Computed values

GdAuTe2 [P3m1]
functional: r2SCAN+rVV10
modulus of elasticity in shear: 15 GPa
Young's modulus E: 43 GPa

La₆CoPb₂ [Amm2]
functional: r2SCAN
modulus of elasticity in shear: 23 GPa
Young's modulus E: 58 GPa

TaNb2Si2 [P4/mbm]
functional: r2SCAN
modulus of elasticity in shear: 127 GPa
Young's modulus E: 318 GPa

AlB2-type GdSi₂
functional: r2SCAN
modulus of elasticity in shear: 38 GPa
Young's modulus E: 99 GPa

Bi₂AsSe₂ [C2/m]
functional: r2SCAN+rVV10
modulus of elasticity in shear: 21 GPa
Young's modulus E: 53 GPa

LaMg₆Sn₂ [C2/m]
functional: r2SCAN
modulus of elasticity in shear: 20 GPa
Young's modulus E: 52 GPa

HoMnAl [Imma]
functional: r2SCAN
modulus of elasticity in shear: 53 GPa
Young's modulus E: 128 GPa

La₂Y₂O [P4/mmm]
functional: r2SCAN+rVV10
modulus of elasticity in shear: 39 GPa
Young's modulus E: 95 GPa

ZnInAsTe [Pmn2₁]
functional: r2SCAN+rVV10
modulus of elasticity in shear: 26 GPa
Young's modulus E: 69 GPa

Ta₂MoN₂ [P4/nmm]
functional: r2SCAN
modulus of elasticity in shear: 152 GPa
Young's modulus E: 396 GPa

Sc₄BiS₂ [Pnma]
functional: r2SCAN
modulus of elasticity in shear: 46 GPa
Young's modulus E: 117 GPa

Y3Pd2Au3 [P4/mmm]
functional: r2SCAN
modulus of elasticity in shear: 34 GPa
Young's modulus E: 91 GPa

Zr₂GeAsTe₂ [P4̄m2]
functional: r2SCAN+D4
modulus of elasticity in shear: 32 GPa
Young's modulus E: 78 GPa

SrMg12 [I4/mmm]
functional: r2SCAN
modulus of elasticity in shear: 25 GPa
Young's modulus E: 60 GPa

orthorhombic perovskite NaSbO₃
functional: r2SCAN
modulus of elasticity in shear: 107 GPa
Young's modulus E: 259 GPa

Fe3Al2Ge [P-3m1]
functional: r2SCAN
modulus of elasticity in shear: 58 GPa
Young's modulus E: 149 GPa